Calculated properties

crystal, symmetry, theory, result
rocksalt ThN, -, "r2SCAN, from the optical spectrum", free-carrier plasma energy 6.67 eV
Zn₃InPS₃, R3m, DFT-HSE06, calculated Eg 2.38 eV
SnTaS₂, P6₃/mmc, DFT-r2SCAN, rigidity modulus 34 GPa; Young's modulus (Y) 88 GPa
ZnSi₂As₂, I4₁/amd, r2SCAN+rVV10, cell volume per atom 21.1 A^3/atom